Calculated properties

compound & symmetry & case & theory & result \\
\hline
F6 Li1 Mn1 V1 & #102 & (100) surface plane, 3 F termination above LiMnV, from the bulk band edges & r2SCAN+U & ionization energy 6.63 eV \\
fluor-topaz (Al$_2$SiO$_4$F$_2$) & - & (010) surface plane, F termination above AlO & r²SCAN & outer atoms move out from slab middle (F) 0.95 Å \\